First-principles data

ordered V2Se0.25S0.75 (I4mm, No. 107) / MACE-MPA-0 (machine-learned potential) (remark: doubtful: it includes the strain energy of another functional's geometry) / ΔH_mix relative to V2Se (P4/nmm) and V2S (P4/nmm) 0.312 meV atom⁻¹